With HSE06-D3//r2SCAN+rVV10, we obtain for NH2 on bare beta-Si3N4(0001) (non-dissociative adsorption, θ = 0.67 nm⁻²) (remark: not checked against measurements; the surface is metastable, as it has a lower form) an adsorption energy (negative if bound) of -3.39 eV.
With rev-vdW-DF2, we obtain for aniline on the clean Ru(0001) surface (non-dissociative adsorption, θ = 0.99 nm⁻²) (remark: the same calculation in r2SCAN+rVV10 missed its lab check) an adsorption energy (negative if bound) of -3.10 eV.
With optB88-vdW//rev-vdW-DF2, we obtain for MoCl5* on B-precovered Mo(110), 23.2 B nm⁻² (surface cell area 1.12 nm²) (remark: the same calculation in rev-vdW-DF2 missed its lab check on clean surfaces) an adsorption energy (negative if bound) of -1.39 eV.
With r2SCAN+rVV10, we obtain for HF on a Si(100)-(2×1) slab whose dimers each hold one OH and one H, with all OH on the same side of the row (non-dissociative adsorption, θ = 0.85 nm⁻²) (remark: not checked against measurements) an adsorption energy (negative if bound) of -0.73 eV.
With RPBE-D3//r2SCAN+rVV10, we obtain for CoCp2 adsorbed on amorphous SiO2 with 4.1 Si-CH3 per nm² (non-dissociative adsorption, θ = 0.69 nm⁻²) (remark: not checked against measurements; one small patch, and a learned potential made the glass) an adsorption energy (negative if bound) of -0.52 eV.
With vdW-DF2, we obtain for RuCp2 adsorbed on TiN(111), with a full layer of O in the places of the next N, and H on one O in three (non-dissociative adsorption, θ = 1.08 nm⁻²) (remark: not checked against measurements; an idealized termination) an adsorption energy (negative if bound) of -0.76 eV.
With RPA@PBEsol//r2SCAN+rVV10, we obtain for HBr on unpassivated, bare Cu(111) (non-dissociative adsorption, θ = 1.14 nm⁻²) (remark: not checked against measurements; at best metastable, as a reacted form is lower in r2SCAN+rVV10) an adsorption energy (negative if bound) of -0.10 eV.
Calculations on MoCl5 on the Mo/Si-terminated (110) surface of tetragonal MoSi2 with r2SCAN+rVV10//rev-vdW-DF2 (remark: the same calculation in rev-vdW-DF2 missed its lab check) yield an adsorption energy (negative if bound) of -6.05 eV and a formation energy (against Mo(s), HCl(g) and H2(g)) of -6.82 eV.